{"compound": "sinoite (disilicon dinitride oxide)", "system": "Fe dopant on a Si site, charge +1, spin 3/2, about C1 symmetry, nucleus: N with 2 Si at 1.74 to 1.76 Å and 1 Fe at 1.80 Å, 1.8 Å from the atom with the most spin", "method": "DD-PBE0 on HSE06 geometries", "remark": "the ground state is unsure", "a_iso(¹⁴N) [MHz]": -1.13, "dipolar hyperfine coupling T of ¹⁴N (A∥ = A_iso + 2T) [MHz]": 2.94, "Voronoi spin population of the atom [electrons]": 0.029}
{"compound": "p(2×2)-O/Ir(111) (0.25 ML, fcc hollow)", "system": "Si atom (in Cl2Si; bonded to 2 Cl, and to O and Ir of the surface) of reacted Si2Cl6 (split into Cl2Si (on Ir and O), Cl3OSi (with O from the slab, on Ir) and Cl (on Ir)), θ = 0.98 nm⁻²", "method": "PBEsol ΔSCF on r2SCAN+rVV10 geometries", "remark": "its lab check passed, but had no case like this; other products may be lower", "Si 2p3/2 core-level binding energy relative to EF (calibrated against one experimental peak) [eV]": 101.42}
{"compound": "breakdown of CH3NH already adsorbed on Co/Si-terminated CoSi2(110) into CH3* and NH*", "method": "RPBE//rev-vdW-DF2", "forward barrier Ea,fwd, referenced to the adsorbed reactant [eV]": 2.16}
{"compound": "bare tungsten(110) versus amorphous SiO2, OH coverage 4.1 nm⁻²", "system": "initial uptake of HfI4 after the inhibitor acetylacetone (enol) (100 Pa; a layer with a one-molecule gap in each cell wherever it stays), partial pressure of the precursor: 10 Pa", "method": "transition-state theory on rev-vdW-DF2//r2SCAN+rVV10 (no better than guessing on published processes)", "remark": "this method missed its lab check on sticking probabilities; first steps on ideal surfaces, not a film's selectivity; one patch of a glass that a learned potential made; the reference surface relaxed to a lower form; the slab has a lower form; this approach missed its lab check on selectivity; uptake on W(110) may be too high", "log10 of the uptake rate ratio of W(110) to SiO2 at 150 °C": 0.0, "log10 of the uptake rate ratio of W(110) to SiO2 at 250 °C": 0.0, "log10 of the uptake rate ratio of W(110) to SiO2 at 350 °C": 0.2}